Al2O3 (amorphous), reaction Al-O + H2 → Al-H + H-O of one molecule with one Al-O bond, after reaction at one 1.72 Å bond chosen for a low-lying TS, a site with 4 O neighbors on the attacked Al and 3 Al on the leaving O, at 127° and 148° to the bond; r²SCAN+rVV10 (remark: a learned potential made the glass; other bonds change too; the attacked bond doesn't fully break); distance from the attacked Al to the leaving O: 1.75 Å; distance from the attacked Al to the molecule's attacking H: 1.78 Å; distance from the molecule's attacking H to the transferred H: 2.98 Å; distance from the leaving O to the transferred H: 0.97 Å